Crystal  Space group  System  Functional  Remark  Electron effective mass m* [m0]  experiment
C4H10N2O4  #56  (010) biaxial strain, ε = -1%  HSE06+D3(BJ)  -  2.95  -
RhSi4O10  #130  -  r²SCAN+D3(BJ)  doubtful  4.14  -
Pb2Sn4Zn2SeS7  #1  -  DFT-PBEsol  -  0.27  -
zinc-blende cadmium sulphide  #216  +1.5% shear deformation between [110] and [001]  DFT-PBEsol  -  0.11  unstrained CdS (wurtzite, P63mc): electron mass = 0.205 m_e (single crystal, exciton magneto-absorption)
YScInN3  #44  ε_[001] = +0.75%, uniaxial  DFT-PBEsol  -  0.38  -
Cs3RbOI2  #71  -  DFT-PBEsol  -  0.34  -
AgAu3Al4O8  #166  -  BLYP+D3(BJ)  -  0.57  -
C4H8N10O8  #2  (001) biaxial strain, ε = -3%  HSE06+D3(BJ)  doubtful  4.56  -
YSc2AlN4  #8  -  DFT (r2SCAN)  -  0.31  -
GaAl4As2Sb3  #119  (001) biaxial strain, ε = -0.5%  DFT (r2SCAN)  doubtful  0.20  -
Sr2Ta2O7  Cmc21  +3% biaxial strain in the (001) plane, other dimensions held  DFT-PBEsol  -  0.74  -
C4H8N2S2  #15  at a pressure of 4 GPa  PBEsol+D3(BJ)  -  1.71  -
ilmenite-type calcium stannate  -  +1.5% shear deformation between [0001] and [1-100]  DFT (r2SCAN)  -  0.38  -
Ag4ScGaB2S8  #5  -  AM05  doubtful  1.74  -
alpha-BeCl2  Ibam  -  rev-vdW-DF2  -  0.64  -
Mg3Cd3S4Se2  #156  (0001) in-plane biaxial strain of +3%, no out-of-plane cell relaxation  DFT (r2SCAN)  -  0.21  -